Computed values

MACE-MPA-0 (machine-learned potential) predicts that Co4Ni5 (I4/mmm) has a lowest optical-branch frequency at the BZ center (negative for an imaginary mode) of 167.9 cm-1. PBEsol gives ordered In0.5Al0.5Ag3 (P4/mmm) a N(E) within ~0.2 eV of EF of 0.286 states/eV per atom. r2SCAN gives ε-Cu3Sn (Pmmn) (+0.8% biaxial strain in the (001) plane) (remark: without LO-TO splitting) a highest phonon wavenumber at q = 0 (without LO–TO splitting) of 213 cm-1. r2SCAN gives GeNTi2 (R-3m) a volume per atom of 13.0 Å³/atom. r2SCAN+rVV10 predicts that MoTaSnSe6 (P3m1) has a crystallographic density Dx of 6.995 g/cm³, an average nearest-neighbor distance of 2.612 Å, an a-axis length of 3.576 Å, a unit-cell edge length c of 18.64 Å and a Mo-site bond length averaged over the 6 nearest neighbours of 2.580 Å. Stillinger-Weber (force field) predicts that ordered ZnSe0.5S0.5 (P-4m2) (SL with (m, n) = (2, 2)) has a volume per atom of 21.3 Å³/atom. WC predicts that zinc-blende AlAs (F-43m) (+1.2% shear strain between [001] and [110]) has an energy difference ΔE with respect to the unstrained lattice of 0.528 meV per atom and a shear stress of 0.615 GPa. PET-OMat-S (machine-learned potential) predicts that CdCo3O4 (R3m) (remark: not the ground state) has a volume per atom of 13.3 Å³/atom. HSE06 predicts that As3Ga7P2Sb2 (R3m) has a formation energy per atom of -0.37 eV atom⁻¹. Stillinger-Weber (force field) predicts that Hg2Zn3Se4Te (R3m) (+1% biaxial strain in the (0001) plane, other dimensions held) has a lowest optical-branch frequency at the BZ center (negative for an imaginary mode) of 31.01 cm-1. r2SCAN predicts that AlBr2I (P6_3/mmc) has a formation energy per atom of -0.54 eV atom⁻¹. SCAN0 gives Lu4N2S2Se (C2/m) a calculated bandgap of 3.26 eV. HSE06+BSE gives CdI2-type silicon disulfide (uniaxial strain ε = +1% along [11-20]) an Eb^exc of the direct-exciton ground state of 0.337 eV. r2SCAN gives Ba2Sb (I4/mmm) (-1% uniaxial strain along [110]) an a-axis length of 5.222 Å, a unit-cell edge length c of 19.06 Å, a crystallographic density Dx of 5.067 g/cm³, an average nearest-neighbor distance of 3.580 Å, a shortest Ba nearest-neighbour distance of 3.545 Å and a longest Ba–X distance (X = first-shell neighbor) of 3.817 Å. Experimentally, unstrained Ba2Sb (La2Sb type, I4/mmm) has a = 5.22, c = 18.46 Å (X-ray diffraction) and a density of 5.23 g/cm³ (X-ray diffraction). AFQMC gives F6Na2Te (P-31m) a cohesive energy of 3.551 eV atom⁻¹. r2SCAN+rVV10 predicts that Au2NiIn (I-4m2) has a N(E) within ~0.2 eV of EF of 0.442 states/eV per atom and a ⟨vF⟩ of 7.097 10⁵ m/s. r2SCAN gives sphalerite (zinc sulfide) (biaxially strained by +1.6% in the (110) plane) an energy difference ΔE with respect to the unstrained lattice of 4.617 meV per atom and a direction-averaged in-plane stress σip (positive for tension) of 2.335 GPa. r2SCAN predicts that O9Sr3Ti2Zr (P-3m1) (remark: without LO-TO splitting) has a highest phonon wavenumber at q = 0 (without LO–TO splitting) of 853 cm-1. optB88-vdW predicts that In6P3As2Sb (Pmm2) (remark: doubtful: it includes the strain energy of another functional's geometry) has a formation energy per atom of -0.17 eV atom⁻¹. PET-OMAD-S (machine-learned potential) gives CLu4S3 (I4/mmm) (remark: without LO-TO splitting) a highest phonon wavenumber at q = 0 (without LO–TO splitting) of 488 cm-1. M06-2X predicts that S2SeSr2 (C2/m) has a calculated bandgap of 4.26 eV. MACE-MPA-0+D3(BJ) (machine-learned potential) gives CdHgSeS (Cc) a K0 of 50 GPa. DD-r2SCANH predicts that As4CdGe2Mg (I-4) (under an applied pressure of 2 GPa) has a calculated direct band gap of 1.301 eV. B1WC gives Se2SnTe2Zn2 (P2) (under an applied pressure of 6 GPa) a calculated direct band gap of 0.253 eV. PBEsol gives Ag2BInS4 (I-4) (+3% biaxial strain parallel to (001), zero out-of-plane strain) a lowest optical-branch frequency at the BZ center (negative for an imaginary mode) of 33.50 cm-1. TPSSh predicts that Cu3Se3TeV (R3m) has a volume per atom of 22.9 Å³/atom. HSE06 gives Mn2NiPt9 (P-3m1) (biaxially strained by +0.8% in the (0001) plane) (remark: doubtful) an energy difference ΔE with respect to the unstrained lattice of 2.134 meV per atom and a direction-averaged in-plane stress σip (positive for tension) of 2.852 GPa. PET-OMat-S (machine-learned potential) predicts that AlCu (P6/mmm) (remark: without LO-TO splitting) has a highest phonon wavenumber at q = 0 (without LO–TO splitting) of 354 cm-1. PBEsol+D3 gives Br6CdCs2Sn (Fm-3m) (at the lattice parameters of Cs2CdSnCl6) a calculated bandgap of 0.58 eV. HSE06 predicts that Sc2GaAlN4 (P4/mmm) (at 3 GPa) has a volume per atom of 10.1 Å³/atom. GFN1-xTB (tight binding) predicts that Al4NAs3 (Amm2) (+1.5% biaxial strain in the (001) plane) (remark: doubtful: it relaxed to a cell whose proportions differ from the given one's by over 8%) has a volume per atom of 18.3 Å³/atom. HSE06 gives CoMnNi4 (Pmm2) (under an applied pressure of 20 GPa) a volume per atom of 10.6 Å³/atom.